Computed values

* the reaction MoF6* → MoF5* + F* on Mo(321): rev-vdW-DF2 (remark: this method missed its lab check; it probably has a faster way to split; no saddle, as the path falls straight to the products; a reactant or product has no intact minimum; further bonds break past the saddle) highest energy on the proposed pathway, relative to the vapor-phase reactant -3.42 eV
* reaction O2* → 2 O* on Ru(0001) precovered with 2.9 tmm per nm², 1.02 nm² cell, tmm: trimethylenemethane: optB88-vdW//rev-vdW-DF2 (remark: the same calculation in rev-vdW-DF2 missed its lab check on clean surfaces' barriers; any barrier to entering the layer is left out; no saddle, as the path falls straight to the products; the top lies below the separated reactants or products) highest energy on the proposed pathway, relative to the vapor-phase reactant -2.37 eV
* dissociation of adsorbed SiH₂Cl₂ into adsorbed SiHCl₂ and H on Ir(111): rev-vdW-DF2 (remark: this method missed its lab check; it probably has a faster way to split; no saddle, as the path falls straight to the products; a reactant or product has no intact minimum) highest energy on the proposed pathway, relative to the vapor-phase reactant -1.20 eV
* the reaction SiH3OC(CH3)(CHC(CH3)(O))* → acac* + SiH3* on Rh(111), acac: acetylacetonate: RPBE//rev-vdW-DF2 (remark: the barrier may be far too high, as the path may not begin at the reactant's lowest pose; it probably has a faster way to split; no saddle was found on the path; a reactant or product has no intact minimum; further bonds break past the saddle; the top lies below the separated reactants or products) highest energy on the proposed pathway, relative to the vapor-phase reactant 0.18 eV